Computed values

When Ag2Ge2RuS5 (P1) is calculated with r²SCAN+rVV10, the formation energy with respect to competing phases is 81 meV per atom and the electronic density of states at the Fermi level N(EF) is 0.07 per eV per atom.